Compound	Symmetry	Method	Remark	Magnetic moment [μB/atom]	lab value
hexagonal Ba3SbBO3	P63/mmc, No. 194	DFT-r2SCAN	-	0.00	-
monoclinic Ba5IrAu2	C2/c, No. 15	DFT-r2SCAN	-	0.00	-
HoTiGe	P4/nmm	DFT-r2SCAN	4f moments left out	0.16	-
HfNi2Al5	I4/mmm	DFT-r2SCAN	-	0.00	-
tetragonal Ga4SnSb2Te	I-42m, No. 121	DFT-HSE06	-	0.00	-
hexagonal SiSb	P-6m2, No. 187	DFT-r2SCAN	-	0.00	-
orthorhombic potassium stannate (K2SnO3)	Pnma, No. 62	DFT-r2SCAN	-	0.00	-
cubic Pr4AsS3	Pm-3m, No. 221	r2SCAN+rVV10	4f moments left out	0.00	-
orthorhombic Mg2SnGeN4	Pmn21, No. 31	DFT-r2SCAN	-	0.00	-
orthorhombic ZrTi2N3	Immm, No. 71	DFT-r2SCAN	-	0.00	-
K2Na2ZnP2	R-3m	DFT-r2SCAN	-	0.00	-
trigonal ScRh3Al2	P-3m1, No. 164	DFT-r2SCAN	-	0.00	-
Ti2MoTl	P4/mmm	DFT-r2SCAN	the magnetic order is undecided	0.00	-
monoclinic sodium orthotellurate (Na6TeO6)	P21/c, No. 14	DFT-r2SCAN	-	0.00	-
orthorhombic SrLaPd	Cmcm, No. 63	r2SCAN+rVV10	-	0.00	-
paraelectric hexagonal YMnO3	P63/mmc	DFT-r2SCAN	the magnetic order is undecided	0.00	YMnO3 (hexagonal, P63cm): saturation moment per atom 0.04 μB (in a saturating field, average per Mn over oxygen-deficient strained film on Al2O3 with coexisting ferromagnetic and antiferromagnetic regions, SQUID magnetometry)